First-principles data

Formula  Space group  Case  Theory  Remark  Isotropic ⁴³Ca hyperfine coupling a [MHz]  Axial ⁴³Ca hyperfine coupling b (A∥ = a + 2b) [MHz]
bixbyite In2O3  Ia-3  Ca on In's site, charge +1, spin 1, on the In site with 6 O at a mean 2.18 Å, about Ci symmetry, nucleus: Ca with 6 O at 2.28 to 2.37 Å, part of the defect, 2.37 Å from the atom with the most spin  PBEsol on HSE06 geometries  a lower, rearranged state exists; the isotropic part lacks core polarization  1.76  -0.16